DFT (PBEsol) run on LiCrS2 in C2/m, #12 finished: mean distance from the Cr site to its 6 nearest neighbours = 2.378 Å
DFT (r2SCAN) run on Zr6Zn7 in R-3m finished: density of states within about 0.4 eV of the Fermi level = 0.851 states/eV per atom, shear modulus (Hill average) = 57.11 GPa, Young's modulus (Hill average) = 145.7 GPa, elastic constant C11 = 186.9 GPa, elastic constant C12 = 71.63 GPa, elastic constant C13 = 68.11 GPa
PBEsol+SOC run on NpCu4Al8 in I4/mmm, #139 (remark: doubtful) finished: density of states within about 0.4 eV of the Fermi level = 0.782 states/eV per atom, largest spin moment on one atom = 0.012 μB
PET-OMat-S (machine-learned potential) run on NiAuZn10 in Imm2, #44 (remark: without LO-TO splitting) finished: highest zone-center phonon frequency = 209 cm-1